Simulation summary

the reaction RuCp2(g) + 5 H2(g) → Ru(s) + 5 C2H4(g) by r²SCAN+rVV10//rev-vdW-DF2 (remark: this method missed its lab check, putting depositions too far uphill) → Δ_rG at 200 °C, p_i = 1 bar for every gas 0.15 eV, Δ_rG at 300 °C, p_i = 1 bar for every gas 0.09 eV, Δ_rG at 400 °C, p_i = 1 bar for every gas 0.05 eV